First-principles data

When Ru substitution for Si at the (114)[1-10] symmetric tilt GB in C11b-type WSi2 (substituting for Si 1.7 Å from the boundary plane, one solute atom per 0.82 nm²) is calculated with DFT-r2SCAN (remark: not checked against measurements), the bulk-to-segregation-site energy difference for the solute, substitutional in bulk WSi2 as reference (negative = exothermic segregation) is -2.38 eV.
When tetragonal WSi2(110) ∥ 3C-SiC(111) (Si-terminated) coincidence interface with Cu on an W site (substituting on the most open W site, one solute atom per 0.71 nm², matched at 4:9 surface cells, rotated by 0.2°, SiC strained by -1.7% and -2.5%) is calculated with DFT-r2SCAN (remark: not checked against measurements; an idealized interface, with no sites tried inside the SiC), the bulk-to-segregation-site energy difference for the solute, substitutional in bulk WSi2 as reference (negative = exothermic segregation) is -1.86 eV.
We ran DFT-PBEsol on substitutional Ti on W sites at the WSi2(110)/TiN(111) interface (tetragonal WSi2, N-terminated TiN) (one solute atom per 0.71 nm², matched at 4:9 surface cells, rotated by 0.2°, TiN strained by 1.2% and 0.4%) (remark: not checked against measurements; an idealized interface, with no sites tried inside the TiN) and found that its solute binding energy at the most stable site relative to a substitutional site in bulk WSi2, negative if bound is -2.01 eV.